First-principles data

## Zr₃P (P4₂/n)
PBEsol results
plasma energy ħω_p: 1.7 eV
RMS Fermi speed: 0.16 ×10⁶ m/s
Allen–Dynes logarithmically averaged phonon energy: 18 meV
α²F(ω)/ω-weighted RMS phonon energy: 21 meV
λ⟨(ħω)²⟩: 200 meV²
phonon energy ħω where cumulative λ(ω) reaches λ/2: 18 meV

## SrAuSi₃ (I4mm)
r2SCAN results
plasma energy ħω_p: 5.1 eV
RMS Fermi speed: 0.90 ×10⁶ m/s
total DOS at the Fermi level (both spins): 0.24 per eV per atom
electron–phonon mass-enhancement parameter λ: 0.50
transport EPC parameter: 0.54
phonon energy at 50% of the integrated transport EPC strength λ_tr: 18 meV

## YHfPd₄Al₂ (P-6m2)
r2SCAN results
plasma energy ħω_p: 4.7 eV
RMS Fermi speed: 0.52 ×10⁶ m/s
total DOS at the Fermi level (both spins): 0.56 per eV per atom
electron–phonon mass-enhancement parameter λ: 0.39
transport EPC parameter: 0.41
phonon energy at 50% of the integrated transport EPC strength λ_tr: 15 meV

## HfCuGe (I4/mmm)
PBEsol + spin-orbit coupling results
plasma energy ħω_p: 4.2 eV
RMS Fermi speed: 0.65 ×10⁶ m/s
Allen–Dynes logarithmically averaged phonon energy: 16 meV
α²F(ω)/ω-weighted RMS phonon energy: 19 meV
λ⟨(ħω)²⟩: 63 meV²
phonon energy ħω where cumulative λ(ω) reaches λ/2: 16 meV

## CaZnSn (P6₃mc)
r2SCAN results
plasma energy ħω_p: 1.6 eV
RMS Fermi speed: 0.54 ×10⁶ m/s
Allen–Dynes logarithmically averaged phonon energy: 13 meV
α²F(ω)/ω-weighted RMS phonon energy: 16 meV
λ⟨(ħω)²⟩: 21 meV²
phonon energy ħω where cumulative λ(ω) reaches λ/2: 13 meV

## In₂BiTe (R-3m)
r2SCAN results
plasma energy ħω_p along a: 5.9 eV
Drude plasma energy ħω_p in the c direction: 5.9 eV

## L12 ZrPt₃
PBEsol + spin-orbit coupling results
plasma energy ħω_p: 2.2 eV
RMS Fermi speed: 0.50 ×10⁶ m/s
Allen–Dynes logarithmically averaged phonon energy: 14 meV
α²F(ω)/ω-weighted RMS phonon energy: 18 meV
λ⟨(ħω)²⟩: 17 meV²
phonon energy ħω where cumulative λ(ω) reaches λ/2: 17 meV

## SnP3 (R-3m)
r2SCAN results
plasma energy ħω_p along a: 3.2 eV
Drude plasma energy ħω_p in the c direction: 4.5 eV

## BaPtGe (P2₁3)
PBEsol + spin-orbit coupling results
plasma energy ħω_p: 2.2 eV
RMS Fermi speed: 0.47 ×10⁶ m/s
total DOS at the Fermi level (both spins): 0.22 per eV per atom
electron–phonon mass-enhancement parameter λ: 0.20
transport EPC parameter: 0.19
phonon energy at 50% of the integrated transport EPC strength λ_tr: 11 meV

## LaPt₅ (P6/mmm)
r2SCAN results
plasma energy ħω_p along a: 4.2 eV
Drude plasma energy ħω_p in the c direction: 6.2 eV

## TiNb₃Ir₄ (P4/mmm)
PBEsol + spin-orbit coupling results
plasma energy ħω_p: 5.7 eV
RMS Fermi speed: 0.50 ×10⁶ m/s
Allen–Dynes logarithmically averaged phonon energy: 9.7 meV
α²F(ω)/ω-weighted RMS phonon energy: 14 meV
λ⟨(ħω)²⟩: 200 meV²
phonon energy ħω where cumulative λ(ω) reaches λ/2: 11 meV

## SrIrP (P2₁3)
r2SCAN results
plasma energy ħω_p: 2.6 eV
RMS Fermi speed: 0.51 ×10⁶ m/s
total DOS at the Fermi level (both spins): 0.21 per eV per atom
electron–phonon mass-enhancement parameter λ: 0.25
transport EPC parameter: 0.24
phonon energy at 50% of the integrated transport EPC strength λ_tr: 16 meV

## WGe₂ (Pnma)
r2SCAN results
plasma energy ħω_p along a: 1.5 eV
plasma energy ħω_p in the b direction: 1.8 eV
Drude plasma energy ħω_p in the c direction: 1.6 eV

## Hf2GaN (P63/mmc)
r2SCAN results
plasma energy ħω_p along a: 4.6 eV
Drude plasma energy ħω_p in the c direction: 4.0 eV

## ScTi2N3 (Immm)
r2SCAN results
plasma energy ħω_p along a: 6.3 eV
plasma energy ħω_p in the b direction: 6.6 eV
Drude plasma energy ħω_p in the c direction: 5.3 eV

## Nb₂SnC MAX phase
r2SCAN results
plasma energy ħω_p along a: 6.0 eV
Drude plasma energy ħω_p in the c direction: 4.2 eV

## CsCl-type TiRu
r2SCAN results
plasma energy ħω_p: 4.7 eV
RMS Fermi speed: 0.74 ×10⁶ m/s
total DOS at the Fermi level (both spins): 0.23 per eV per atom
electron–phonon mass-enhancement parameter λ: 0.13
transport EPC parameter: 0.12
phonon energy at 50% of the integrated transport EPC strength λ_tr: 27 meV

## Y₈C₃NS₄ (R-3m)
r2SCAN results
plasma energy ħω_p along a: 3.2 eV
Drude plasma energy ħω_p in the c direction: 3.0 eV

## Nd₂Ni₇P₄ (Pmn2₁)
PBEsol results
plasma energy ħω_p: 2.0 eV
RMS Fermi speed: 0.18 ×10⁶ m/s
Allen–Dynes logarithmically averaged phonon energy: 20 meV
α²F(ω)/ω-weighted RMS phonon energy: 25 meV
λ⟨(ħω)²⟩: 200 meV²
phonon energy ħω where cumulative λ(ω) reaches λ/2: 19 meV

## PdPt₂Sn₄ (R-3m)
PBEsol + spin-orbit coupling results
plasma energy ħω_p along a: 6.5 eV
Drude plasma energy ħω_p in the c direction: 4.0 eV

## CaPt₃P (P4/nmm)
PBEsol + spin-orbit coupling results
plasma energy ħω_p along a: 3.1 eV
Drude plasma energy ħω_p in the c direction: 4.1 eV

## Ti₄As₃ (I-43d)
r2SCAN results
plasma energy ħω_p: 2.6 eV
RMS Fermi speed: 0.23 ×10⁶ m/s
Allen–Dynes logarithmically averaged phonon energy: 20 meV
α²F(ω)/ω-weighted RMS phonon energy: 22 meV
λ⟨(ħω)²⟩: 380 meV²
phonon energy ħω where cumulative λ(ω) reaches λ/2: 21 meV

## TmPtAl (Pnma)
r2SCAN results
plasma energy ħω_p: 3.8 eV
RMS Fermi speed: 0.51 ×10⁶ m/s
total DOS at the Fermi level (both spins): 0.40 per eV per atom
electron–phonon mass-enhancement parameter λ: 0.35
transport EPC parameter: 0.34
phonon energy at 50% of the integrated transport EPC strength λ_tr: 11 meV

## TbNi₄B (P6/mmm)
r2SCAN results
plasma energy ħω_p: 3.6 eV
RMS Fermi speed: 0.42 ×10⁶ m/s
total DOS at the Fermi level (both spins): 0.36 per eV per atom
electron–phonon mass-enhancement parameter λ: 0.23
transport EPC parameter: 0.22
phonon energy at 50% of the integrated transport EPC strength λ_tr: 16 meV

## LaZnSn (P6₃/mmc)
r2SCAN results
plasma energy ħω_p: 1.5 eV
RMS Fermi speed: 0.40 ×10⁶ m/s
total DOS at the Fermi level (both spins): 0.15 per eV per atom
electron–phonon mass-enhancement parameter λ: 0.11
transport EPC parameter: 0.11
phonon energy at 50% of the integrated transport EPC strength λ_tr: 13 meV

## Hf₄Al₃ (P6/mmm)
r2SCAN results
plasma energy ħω_p: 3.5 eV
RMS Fermi speed: 0.52 ×10⁶ m/s
total DOS at the Fermi level (both spins): 0.33 per eV per atom
electron–phonon mass-enhancement parameter λ: 0.20
transport EPC parameter: 0.23
phonon energy at 50% of the integrated transport EPC strength λ_tr: 15 meV

## TiW₃ (P4/mmm)
PBEsol + spin-orbit coupling results
plasma energy ħω_p: 6.8 eV
RMS Fermi speed: 0.57 ×10⁶ m/s
total DOS at the Fermi level (both spins): 0.87 per eV per atom
electron–phonon mass-enhancement parameter λ: 0.41
transport EPC parameter: 0.40
phonon energy at 50% of the integrated transport EPC strength λ_tr: 19 meV

## L10 MnGa (P4/mmm)
PBEsol results
plasma energy of the carriers of each spin: 2.7 eV
single-spin density of states at the Fermi energy: 0.22 per eV per atom
electron-phonon coupling strength for carriers of either spin: 0.25
λ_tr (each spin): 0.25

## Ho₃Pd₄Ge₄ (Immm)
r2SCAN results
plasma energy ħω_p: 3.1 eV
RMS Fermi speed: 0.33 ×10⁶ m/s
Allen–Dynes logarithmically averaged phonon energy: 13 meV
α²F(ω)/ω-weighted RMS phonon energy: 15 meV
λ⟨(ħω)²⟩: 130 meV²
phonon energy ħω where cumulative λ(ω) reaches λ/2: 12 meV

## alpha-Ce
PBEsol + spin-orbit coupling results
plasma energy ħω_p: 4.7 eV
RMS Fermi speed: 0.32 ×10⁶ m/s
total DOS at the Fermi level (both spins): 1.95 per eV per atom
electron–phonon mass-enhancement parameter λ: 0.28
transport EPC parameter: 0.33
phonon energy at 50% of the integrated transport EPC strength λ_tr: 10 meV

## B33 ZrNi
r2SCAN results
plasma energy ħω_p: 3.7 eV
RMS Fermi speed: 0.43 ×10⁶ m/s
total DOS at the Fermi level (both spins): 0.47 per eV per atom
transport EPC parameter: 0.30
phonon energy at 50% of the integrated transport EPC strength λ_tr: 16 meV
energy below which phonons contribute half of the electrical resistivity at 77 K: 12 meV

## Rh₇Zn₅B₃ (Pmma)
PBEsol results
plasma energy ħω_p: 3.8 eV
RMS Fermi speed: 0.47 ×10⁶ m/s
Allen–Dynes logarithmically averaged phonon energy: 18 meV
α²F(ω)/ω-weighted RMS phonon energy: 28 meV
λ⟨(ħω)²⟩: 160 meV²
phonon energy ħω where cumulative λ(ω) reaches λ/2: 17 meV